First-principles data

1. Al$_2$AsSb (11-20) surface in R3m, no. 160, 14.6 Å thick film: revTPSS conduction band minimum below the vacuum level 4.50 eV
2. Sn3SSe5, sheet: DFT (r2SCAN) (remark: doubtful) conduction-band effective mass 0.33 m₀
3. CdI2-type SnSe$_2$, nanosheet, 1 monolayer: PBE+D3(BJ) E$_f$ -0.28 eV/atom
4. SiC in Ama2, no. 40: DFT (PBE) DOS within ~0.4 eV of E$_F$ 0.177 states/eV per atom
5. ZnHg$_2$STe$_2$ (0 1 0) surface in Imm2, no. 44, 8.8 Å thick film: hybrid DFT (HSE06) IP 5.29 eV
6. GaInS$_2$ in R3m, no. 160, nanosheet, 2 layers thick: PBE+D3(BJ) mean nearest-neighbor separation 2.445 angstrom, thickness between the outermost atoms 12.86 angstrom, average interlayer distance d 7.928 angstrom
7. Ga2TeSe in P63mc, neutral Te-on-Se antisite, 72-atom cell, from the pure elements: PBE+D3(BJ) defect formation enthalpy ΔH$_f$ 0.42 eV
8. HfSnO4 in I41md, N substituting for O (next to 2 Hf and 1 Sn), 6.25% N: DFT (PBEsol) a-axis lattice constant 6.814 angstrom, lattice parameter c 6.431 angstrom, mean dopant-site bond length (CN = 3) 2.123 angstrom, ΔV$_{atom}$/V$_{atom}$ 1.005 %
9. CoFe$_2$Mn in P4mm, no. 99: DFT (PBEsol) DOS within ~0.2 eV of E$_F$ 0.770 states/eV per atom, average Fermi velocity 2.296 10⁵ m/s, spin polarization P close to the Fermi level 48.96 %, maximum local spin moment 2.546 Bohr magnetons
10. Al$_5$P$_4$As in R3m, no. 160, substitutional sulfur impurity at the phosphorus site (S$_{P}$) (site 1 of 4), substitution level 1/12: HSEsol (remark: doubtful) net magnetic moment of the simulation cell (spin only) 0.500 Bohr magnetons, maximum local spin moment 0.015 Bohr magnetons
11. Ge$_3$N$_4$ in I-43d, no. 220, neutral missing nitrogen atom (v$_{N}$), 28-atom supercell, N-rich conditions: RPBE (remark: doubtful: it includes the strain energy of another functional's geometry) defect formation enthalpy ΔH$_f$ 2.02 eV
12. Ga$_2$Sc$_2$Mg (1 0 0) surface in P4/mbm, no. 127, 3.6 Å thick film: r²SCAN+rVV10 E$_{vac}$ − E$_F$ 3.41 eV
13. Ge$_3$Si$_3$N$_8$ in P-6, no. 174, neutral missing germanium atom (v$_{Ge}$), pure-element reservoirs, 28-atom supercell: DFT (PBEsol) defect formation enthalpy ΔH$_f$ 9.47 eV
14. InAlN$_2$ in P-4m2, no. 115: DFT (r2SCAN) calculated density 5.514 g cm⁻³, mean nearest-neighbor separation 1.975 angstrom, average nearest-neighbor distance around Al (CN = 4) 1.920 angstrom, average nearest-neighbor distance around In (CN = 4) 2.143 angstrom
15. zinc-blende ZnS in F-43m, N substituting for S, 1 in 16: PBE+D3 (remark: doubtful: it includes the strain energy of another functional's geometry) substitution energy 3.19 eV
16. MgSnSTe in R3m, (11-20) surface, 18.3 Å film: HSE06@PBE calculated energy gap 0.81 eV